DFT results

rhombohedral ordered Ge$_{0.5}$Si$_{0.5}$C (space group R3m, No. 160); PET-OMAD-S (machine-learned potential); C44 139.2 GPa; isotropic Poisson ratio (VRH) 0.183; Vickers hardness predicted by an empirical model 23.74 GPa; polycrystalline longitudinal elastic wave velocity v$_l$ 9.319 km s⁻¹; v$_t$ (polycrystal) 5.806 km s⁻¹; θ$_D$ from the mean sound velocity 853.8 K
tetragonal FePd$_3$ (space group I4/mmm, No. 139); SevenNet-l3i5 (machine-learned potential); C44 87.31 GPa; isotropic Poisson ratio (VRH) 0.373; polycrystalline longitudinal elastic wave velocity v$_l$ 4.697 km s⁻¹; v$_t$ (polycrystal) 2.115 km s⁻¹; θ$_D$ from the mean sound velocity 289.9 K
hexagonal RhCu$_2$ (space group P$\bar{6}$2m, No. 189); MACE-MPA-0 (machine-learned potential); C44 9.52 GPa; isotropic Poisson ratio (VRH) 0.425
rhombohedral YIn$_3$Cu$_4$O$_8$ (space group R$\bar{3}$m, No. 166); PET-OMAD-S (machine-learned potential); C44 15.28 GPa; ω$_{max}$(Γ) of the simulation cell 662.9 cm^-1; alloy formation enthalpy from the R$\bar{3}$m parent compounds YCuO$_2$ and InCuO$_2$ 21.15 meV/atom; isotropic Poisson ratio (VRH) 0.380; polycrystalline longitudinal elastic wave velocity v$_l$ 5.343 km s⁻¹; v$_t$ (polycrystal) 2.348 km s⁻¹
cubic SrCaSi (space group F$\bar{4}$3m, No. 216); HSE06; C44 16.51 GPa; isotropic Poisson ratio (VRH) 0.235; polycrystalline longitudinal elastic wave velocity v$_l$ 5.017 km s⁻¹; v$_t$ (polycrystal) 2.951 km s⁻¹; θ$_D$ from the mean sound velocity 300.9 K
tetragonal TaAsO$_5$ (space group P4/nmm, No. 129); MACE-MPA-0 (machine-learned potential); C44 51.22 GPa; isotropic Poisson ratio (VRH) 0.279; polycrystalline longitudinal elastic wave velocity v$_l$ 5.600 km s⁻¹; v$_t$ (polycrystal) 3.099 km s⁻¹; θ$_D$ from the mean sound velocity 432.7 K
tetragonal MoPd$_3$ (space group I4/mmm, No. 139); EAM (force field); C44 55.24 GPa; isotropic Poisson ratio (VRH) 0.401; polycrystalline longitudinal elastic wave velocity v$_l$ 4.140 km s⁻¹; v$_t$ (polycrystal) 1.685 km s⁻¹; θ$_D$ from the mean sound velocity 227.5 K
Ga5In3P8 (space group P3m1); MACE-MPA-0 (machine-learned potential); C44 30.66 GPa; isotropic Poisson ratio (VRH) 0.291; Vickers hardness predicted by an empirical model 5.240 GPa; polycrystalline longitudinal elastic wave velocity v$_l$ 5.282 km s⁻¹; v$_t$ (polycrystal) 2.867 km s⁻¹; θ$_D$ from the mean sound velocity 334.3 K
trigonal HfWC (space group P31m, No. 157); PET-OMAD-S (machine-learned potential); C44 140.8 GPa; isotropic Poisson ratio (VRH) 0.271; polycrystalline longitudinal elastic wave velocity v$_l$ 5.276 km s⁻¹; v$_t$ (polycrystal) 2.955 km s⁻¹; θ$_D$ from the mean sound velocity 408.2 K
MoCo8 (space group I4/mmm); PET-OMat-S (machine-learned potential); C44 141.5 GPa; isotropic Poisson ratio (VRH) 0.270; polycrystalline longitudinal elastic wave velocity v$_l$ 5.709 km s⁻¹; v$_t$ (polycrystal) 3.205 km s⁻¹; θ$_D$ from the mean sound velocity 474.4 K
rhombohedral Al$_5$P$_3$BiSb (space group R3m, No. 160); SevenNet-0 (machine-learned potential); C44 15.14 GPa; isotropic Poisson ratio (VRH) 0.346; polycrystalline longitudinal elastic wave velocity v$_l$ 4.880 km s⁻¹; v$_t$ (polycrystal) 2.366 km s⁻¹; θ$_D$ from the mean sound velocity 273.2 K
tetragonal TiNiAg (space group I4mm, No. 107); PET-OMat-S (machine-learned potential); C44 68.59 GPa; isotropic Poisson ratio (VRH) 0.322